wurtzite AlN [P63mc], Hg on Al's site, charge 0, spin 1/2, about C3v symmetry, nucleus: Al with 4 N at 1.89 to 1.92 Å, 7.17 Å from the atom with the most spin / PBEsol on HSE06 geometries / quadrupole coupling eQVzz/h of ²⁷Al: 2.62 MHz / net spin on the atom (in its Voronoi cell): 0.004 electrons
metathesis reaction SnH(CH3)3 + SiH4 → SnH2(CH3)2 + SiH3CH3 in the gas phase / ωB97X-D3(BJ) / activation entropy at 298 K and 1 bar (from separated reactants, singlet path): -144.8 J/(mol K) / zero-point contribution to the activation enthalpy (from separated reactants, singlet path): 5.9 kJ/mol